DFT results

According to DFT (r2SCAN), an ordered substitutional alloy with Mn occupying 1/16 of the Mo sites in Mo (Im-3m, #229) (charge-neutral Mo15Mn cell with Pm-3m symmetry, uniaxial tensile loading along [100], all other stress components relaxed to zero) has a transverse strain along [010] at 1% tensile strain of -0.3 %, a transverse strain along [010] at 2.5% tensile strain of -0.6 %, a transverse strain along [010] at 5% tensile strain of -1.3 %, a transverse strain along [010] at 7.5% tensile strain of -1.9 %, a transverse strain along [010] at 10% tensile strain of -2.6 % and a transverse strain along [010] at 12.5% tensile strain of -3.4 %.
At the DFT (r2SCAN) level, Ru (Fm-3m, #225) (tensile loading in the [210] direction, uniaxial stress state) (remark: past the first instability in r2SCAN) shows a transverse strain ε⊥ orthogonal to [001] and the load under an applied tensile strain of 7.5% of -1.0 %, a transverse strain ε⊥ orthogonal to [001] and the load under an applied tensile strain of 10% of -1.3 %, a transverse strain ε⊥ orthogonal to [001] and the load under an applied tensile strain of 12.5% of -1.5 %, a transverse strain ε⊥ orthogonal to [001] and the load under an applied tensile strain of 15% of -1.7 %, a transverse strain ε⊥ orthogonal to [001] and the load under an applied tensile strain of 16.1% of -1.8 % and a transverse strain ε⊥ orthogonal to [001] and the load under an applied tensile strain of 17.5% of -1.9 %.
At the DFT (r2SCAN) level, W (Pm-3n, #223) (A15, tension ∥ [111], all other σij = 0) shows a transverse strain along [1-10] at 1% tensile strain of -0.3 %, a transverse strain along [1-10] at 2.5% tensile strain of -0.8 %, a transverse strain along [1-10] at 5% tensile strain of -1.6 %, a transverse strain along [1-10] at 7.5% tensile strain of -2.4 %, a transverse strain along [1-10] at 10% tensile strain of -3.1 % and a transverse strain along [1-10] at 12.5% tensile strain of -3.8 %.
According to DFT (r2SCAN), CuI (F-43m, #216) (tensile loading in the [100] direction, uniaxial stress state) (remark: past the first instability in r2SCAN) has a transverse strain along [010] at 60% tensile strain of -10.3 %, a transverse strain along [010] at 62.5% tensile strain of -10.3 %, a transverse strain along [010] at 65% tensile strain of -10.3 %, a transverse strain along [010] at 67.5% tensile strain of -10.4 % and a transverse strain along [010] at 70% tensile strain of -10.6 %.